{"formula": "hydroxylated anatase TiO2(001) slab with 4.7 terminally bound OH per nm² of surface", "case": "surface Ti atom (bonded to 6 O; 1.5 Å below the adsorbate-free surface's top heavy atom) beside intact adsorbed MoO2Cl2, adsorbate coverage of 0.78 per nm²", "xc": "r2SCAN ΔSCF on r2SCAN+rVV10 geometries", "remark": "its lab check passed, but had no case like this; the real surface's full reconstruction is left out; its calibration, in a metal, may not carry over; less sure for a transition metal in a compound", "binding energy E_b of the titanium 2p3/2 level with respect to the vacuum level of the surface without adsorbates (calibrated to one measured line) [eV]": 463.36}